Calculated properties

Mg3Ag2In3 (R32) by r2SCAN meta-GGA => mean Bader charge (Mg) 1.52 e, mean Bader charge (Ag) -1.07 e, mean Bader charge (In) -0.80 e
K3Cu2PdBr9 (P-3m1) by r2SCAN+U+rVV10 => mean Bader charge (K) 0.88 e, mean Bader charge (Cu) 0.68 e, mean Bader charge (Pd) 0.61 e, mean Bader charge (Br) -0.51 e
V2Os2Al (I4/mmm) by r2SCAN meta-GGA => mean Bader charge (V) 0.83 e, mean Bader charge (Os) -1.93 e, mean Bader charge (Al) 2.19 e
Li2V6O13 (C2/m) by r2SCAN+U => mean Bader charge (Li) 0.92 e, mean Bader charge (V) 2.17 e, mean Bader charge (O) -1.14 e
LaPd2Cu3 (Cmmm) by r2SCAN meta-GGA => mean Bader charge (La) 1.60 e, mean Bader charge (Pd) -0.63 e, mean Bader charge (Cu) -0.11 e
Gd3Pd2 (P21/c) by r2SCAN meta-GGA => mean Bader charge (Gd) 1.14 e, mean Bader charge (Pd) -1.71 e
TaVRh2 (P4/mmm) by r2SCAN meta-GGA => mean Bader charge (Ta) 1.21 e, mean Bader charge (V) 1.02 e, mean Bader charge (Rh) -1.11 e
NdY3S6 (P21/m) by r2SCAN meta-GGA => mean Bader charge (Nd) 1.98 e, mean Bader charge (Y) 2.04 e, mean Bader charge (S) -1.35 e
Sc3IrO (Pm-3m) by r2SCAN meta-GGA => mean Bader charge (Sc) 1.52 e, mean Bader charge (Ir) -3.04 e, mean Bader charge (O) -1.53 e
TlPuSe4 (P4/nbm) by r2SCAN+rVV10 => mean Bader charge (Tl) 0.58 e, mean Bader charge (Pu) 1.70 e, mean Bader charge (Se) -0.57 e
PdAg5 (Immm) by r2SCAN meta-GGA => mean Bader charge (Pd) -0.24 e, mean Bader charge (Ag) 0.05 e
Ca5Pd2Si (I4/mcm) by r2SCAN meta-GGA => mean Bader charge (Ca) 1.27 e, mean Bader charge (Pd) -1.85 e, mean Bader charge (Si) -2.60 e
Ca(AsF3)(AsF6)2 (P212121) by r2SCAN meta-GGA => mean Bader charge (Ca) 1.76 e, mean Bader charge (As) 2.90 e, mean Bader charge (F) -0.70 e
CeRh4B4 (P42/nmc) by r2SCAN meta-GGA => mean Bader charge (Ce) 1.66 e, mean Bader charge (Rh) -0.28 e, mean Bader charge (B) -0.13 e
TbHoZn2As2O2 (P4mm) by r2SCAN meta-GGA => mean Bader charge (Tb) 2.09 e, mean Bader charge (Ho) 2.10 e, mean Bader charge (Zn) 0.51 e, mean Bader charge (As) -1.21 e, mean Bader charge (O) -1.40 e
Rb2Ag2ZrTeS3 (P1) by r2SCAN+rVV10 => mean Bader charge (Rb) 0.82 e, mean Bader charge (Ag) 0.22 e, mean Bader charge (Zr) 1.90 e, mean Bader charge (Te) -0.83 e, mean Bader charge (S) -1.05 e